formula; space group; system; method; remark; result
MnP-type cobalt monophosphide; -; -; r2SCAN+SOC; -; "magnetic anisotropy constant 0.015 MJ/m³; magnetic anisotropy energy 0.0022 meV per magnetic atom"
amorphous Sc0.7Mg0.3O1.35 on monolayer WS2; -; -; r²SCAN; "a learned potential made the glass; this method failed its lab check"; "insulator density 3.499 g/cm³; insulator's optical permittivity 3.841"
Sc3PtAl3Sn2; P-62m, #189; -; r²SCAN; -; "field gradient Vzz (Pt) -4.06 ×10²¹ V/m²; field gradient's asymmetry (Pt) 0.00"
NbNiTe5; Cmcm, #63; hole transport; r2SCAN+SOC; The undoped crystal's own electrons and holes change the coefficient by 10 μV/K or more up to 10²¹ per cm³ at 300 K, up to 10²¹ at 600 K and up to 10²¹ at 900 K, and the second set's often at heavier doping and lower temperature too. Those values, of which some even have their sign reversed, hang on the overlap, and on giving electrons and holes the same relaxation time. r2SCAN can close a real gap. HSE06 gives these bands no gap; "Seebeck coefficient at 300 K (doping 1e+18 per cm³) -1 μV/K; Seebeck coefficient at 300 K (doping 1e+19 per cm³) -1 μV/K; Seebeck coefficient at 300 K (doping 1e+21 per cm³) -2 μV/K"
BaCaMg2Ni; P4/mmm, #123; -; r²SCAN; -; "field gradient Vzz (Mg) -3.06 ×10²¹ V/m²; field gradient's asymmetry (Mg) 0.15; quadrupole coupling size (Mg) 14.7 MHz; highest NQR line (Mg) 4.40 MHz"
IrCuAg; P4/nmm, #129; -; r²SCAN; -; "field gradient Vzz (Ir) -2.81 ×10²¹ V/m²; field gradient's asymmetry (Ir) 0.00; quadrupole coupling size (Ir) 55.5 MHz; highest NQR line (Ir) 27.8 MHz"
rhombohedral GeSb2Te4 (0001)/cubic Cs2TeCl6 (111) interface; -; -; r2SCAN+rVV10 with HSE06 band edges; this method missed its lab check; conduction offset (film less substrate) -0.97 eV
KBe2B3O7; C2/c, #15; T/K = 600; r²SCAN; -; "lattice thermal conductivity within one 100 nm grain (a) 3.3 W/(m K); lattice thermal conductivity within one 100 nm grain (b) 3.0 W/(m K); lattice thermal conductivity within one 100 nm grain (c) 1.6 W/(m K)"